DFT results

Task: estimate the HSEsol result for orthorhombic TeSeO4 (C222_1) (remark: doubtful: it includes the strain energy of another functional's geometry).
Answer: mixing energy relative to TeO2 and SeO2 in the P41212 structure 8.506 meV/atom

Q: What does DFT (r2SCAN) give for monoclinic Te3SeO8 (C2) (remark: doubtful: the cell and its end members may not have kept one structure)?
A: The mixing energy relative to TeO2 and SeO2 in the P41212 structure is 1.407 meV/atom.

Task: estimate the DFT-PBEsol result for monoclinic TeSe3O8 (C2) (remark: doubtful: the cell and its end members may not have kept one structure).
Answer: mixing energy relative to TeO2 and SeO2 in the P41212 structure -6.31 meV/atom